Calculated properties

1. Li2BiSbO4 in #10: r²SCAN+D3(BJ) lowest optical phonon at the zone centre (negative if imaginary) -313.7 cm⁻¹, mean electronic relative permittivity 6.019, long-wavelength refractive index (mean over directions) 2.453
2. Sc3PdO in #140: SCAN+rVV10 density of states within about 0.2 eV of the Fermi level 0.823 states/eV per atom
3. Ga2SSe2 in I41md: r²SCAN+rVV10 hole mass (harmonic mean over directions) 0.426 m_e
4. NbIrSi in F-43m, on the lattice of NbCoSi: PBEsol+DMFT largest lasting moment of a d shell in the paramagnet 0.043 μB, largest instantaneous moment of a d shell 1.679 μB
5. matlockite-type SrFI, constrained to the BaFI lattice: DFT-PBEsol (remark: without LO-TO splitting) highest zone-center phonon frequency 245 cm-1
6. Al4P3As in #166: DFT-PBEsol density 3.474 g/cm³, mean distance to the nearest neighbour 2.516 Å, lattice constant a 3.581 Å, lattice constant c 35.62 Å, mean distance from the Al site to its 6 nearest neighbours 2.546 Å
7. Sc2Ni2GeSi in #187, constrained to the Nd2Ni2GeSi lattice: HISS computed band gap 0.00 eV
8. Ga4As2BiP in I-4: DFT (LDA) formation energy -0.21 eV/atom
9. Ba2InSbO6 in Fm-3m: LAK formation energy -2.52 eV/atom
10. Sc4InN5 in #87: DFT-HSE06 volume 11.5 Å³/atom
11. CaCo2GeP in #107: BLYP density of states within about 0.2 eV of the Fermi level 0.701 states/eV per atom
12. K2OsO2Br4 in #139: RS-DDH computed band gap 4.41 eV
13. BeCuGaTe3 in Cm: r²SCAN+SOC hole mass (harmonic mean over directions) 0.221 m_e
14. Ca6PtO8 in Fm-3m: WC computed smallest direct gap 1.887 eV
15. InAl7N5AsP2 in #6: DFT-PBEsol formation energy -0.66 eV/atom
16. TiAlSi in P-62m, on the lattice of ScAlSi: optB88-vdW density of states within about 0.2 eV of the Fermi level 0.861 states/eV per atom
17. BaSrLa4Zn2O10 in I422: SevenNet-l3i5 (machine-learned potential) bulk modulus 103 GPa
18. Mo5PtAl2 in #115, constrained to the Mo5CuAl2 lattice: DFT-r2SCAN computed band gap 0.00 eV
19. Li2Hg2PSb in #160, -1.5% [1-100] uniaxial strain: rSCAN density of states within about 0.2 eV of the Fermi level 0.065 states/eV per atom
20. AgCdInSe3 in #8: AK13 mean electron effective mass 0.18 m_e
21. LaScGa2 in #123: HISS elastic constant C13 48.66 GPa, elastic constant C33 124.5 GPa, elastic constant C44 60.72 GPa, Poisson's ratio (Hill average) 0.250
22. CaSr3S4 in #123: DFT-PBEsol elastic Debye temperature 358.4 K
23. Be2Cd3Se5 in R3m: MACE-MPA-0 (machine-learned potential) bulk modulus 53 GPa
24. Sr2RuRhFe2Si4 in #21: DFT-PBEsol bulk modulus 91 GPa